Calculated properties

AcRuPN in P4/nmm | DFT-r2SCAN | principal EFG component Vzz at the Ac site: -21.2 ×10²¹ V/m² | EFG asymmetry parameter η at the Ac site: 0.00 | principal EFG component Vzz at the Ru site: 1.56 ×10²¹ V/m² | EFG asymmetry parameter η at the Ru site: 0.00 | unsigned quadrupole coupling constant (QCC) of Ru: 17.3 MHz | highest ν_NQR(Ru): 5.19 MHz
PS2Sc3 in P-3m1 | DFT-r2SCAN | real part of the relative permittivity at 633 nm: 0.99 | imaginary dielectric function ε2(633 nm): 2.3
C15H18O4S in P-1 | r2SCAN+rVV10 | volume: 8.7 Å³ per atom
calcium copper oxide CaCu2O4 in Pbcm | DFT-r2SCAN | energy above hull (E_hull): 24 meV atom⁻¹ | atomization energy per atom: 4.51 eV per atom | calculated density: 4.81 g/cc